[rev-vdW-DF2] hydroxylated (101) face of α-cristobalite SiO₂ with 4.9 OH nm⁻² present as single silanols, band of the O-H stretch of weakly hydrogen-bonded OH bonded to Si (the higher in wavenumber of 2 such; 2 modes per cell) at the reacting site before the step Hf-O-H* + HfCl4 → Hf-O-HfCl3* + HCl (earlier: HfCl4 binds at O-H and loses Cl as HCl, then H2O replaces the grafted group's Cl with OH, releasing HCl (three times)), cell covering 1.6 square nanometres: average length of the stretching bonds = 0.976 angstrom
[rev-vdW-DF2] (0001)-oriented β-Si₃N₄ with 6.0 NH₂ and 6.0 NH surface species per nm², band of the symmetric N-H stretch of weakly hydrogen-bonded NH2 bonded to Si (5 modes per cell) at the reacting site after the step N-H* + MoF6 → N-MoF5* + HF, cell covering 1.5 square nanometres (remark: other bonds also changed, which the equation doesn't show; the product may have lower forms): average length of the stretching bonds = 1.022 angstrom